Computed values

According to r²SCAN on HSE06 geometries, a carbon–silicon divacancy (VC–VSi) in 4H-carborundum (4H polytype, charge 0, spin 1, on the hexagonal site of Si and the quasi-cubic site of C, about Cs symmetry, nucleus: C with 4 Si at 1.88 to 1.91 Å, 2.97 Å from the atom with the most spin, mean of 2 alike) (remark: the ground state is unsure; in a test radical the isotropic part was over 25% off the all-electron value) has an isotropic ¹³C hyperfine coupling constant of 7.47 MHz and a dipolar part of the ¹³C hyperfine interaction, (A∥ − A<sub>iso</sub>)/2 of 1.65 MHz.

At the PBEsol on HSE06 geometries level, substitutional Cl (ClC) in cubic diamond (carbon) (charge 0, spin 3/2, about C2v symmetry, nucleus: C with 4 C at 1.52 to 1.55 Å, 4.58 Å from the atom with the most spin, mean of 2 alike) (remark: the ground state is unsure) shows an isotropic ¹³C hyperfine coupling constant of 10.6 MHz, a dipolar part of the ¹³C hyperfine interaction, (A∥ − A<sub>iso</sub>)/2 of 0.87 MHz and a site spin magnetisation (Voronoi-cell integration) of 0.026 electrons.

At the DFT-HSE06 level, C incorporated on the O sublattice (CO) in magnesium monoxide (charge 0, spin 1, about D3d symmetry, nucleus: C with 6 Mg at 2.18 Å, part of the defect and with the most spin) shows an isotropic ¹³C hyperfine coupling constant of 9.12 MHz, a dipolar part of the ¹³C hyperfine interaction, (A∥ − A<sub>iso</sub>)/2 of -33.7 MHz, a site spin magnetisation (Voronoi-cell integration) of 1.444 electrons, an integrated s spin density inside the atomic PAW sphere of 0.029 electrons and a PAW-sphere p spin population of the atom of 0.743 electrons.

At the r²SCAN on HSE06 geometries level, C on Si's site next to interstitial Cu in α-quartz SiO2 (P3221) (charge 0, spin 1/2, about C2 symmetry, nucleus: C with 2 O at 1.28 Å and 1 Cu at 1.91 Å, part of the defect, 1.91 Å from the atom with the most spin) (remark: in a test radical the isotropic part was over 25% off the all-electron value) shows an isotropic ¹³C hyperfine coupling constant of 387 MHz and a dipolar part of the ¹³C hyperfine interaction, (A∥ − A<sub>iso</sub>)/2 of 17.1 MHz.